We ran DFT-r2SCAN on BaPdO3 in P63mc (on the lattice of CaPdO3) (remark: doubtful) and found that its hole eff. mass (directional harmonic avg.) is 3.349 mₑ.
We ran DFT-PBEsol on In2GaAlS4 in I-4 and found that its hole eff. mass (directional harmonic avg.) is 0.477 mₑ.